r²SCAN predicts that MoSi2O6 (C2/c) has an E_form of -2.58 eV atom⁻¹. GGA-PBEsol gives MnFeAl (I4mm, no. 107) an E_form of -0.24 eV atom⁻¹. optPBE-vdW gives Ru2PtAl3 (Cmmm, no. 65) (remark: doubtful: it includes the strain energy of another functional's geometry) an E_form of -0.85 eV atom⁻¹. GGA-PBEsol gives InGa3PAs3 (P1) (remark: doubtful: it relaxed to a cell whose proportions differ from the given one's by over 8%) an E_form of -0.28 eV atom⁻¹.